KO2Cl (C2/c) / DFT-r2SCAN / mean electron mass: 1.69 m_e
RaIn2H6 (R3m) / DFT-PBEsol / mean electron mass: 0.49 m_e
BeHg3S4 (P-43m) / mTASK / mean electron mass: 0.17 m_e
ordered In0.4Sc0.6N (C2/m) / DFT-PBEsol / mean electron mass: 0.52 m_e